Computed values

A-lanthanum oxide, Y-O pair (Y_{La}–O_{i}), charge state 0, 6-fold coordinated O site, C1 symmetry; RPBE at r2SCAN's lattice; bond length r(O–O) in the defect center: 1.471 Å
cubic Y2O3 (space group Ia-3), Ge on Y's site next to interstitial O, charge +2, C1 symmetry; PBEsol at r2SCAN's lattice; bond length r(O–O) in the defect center: 1.396 Å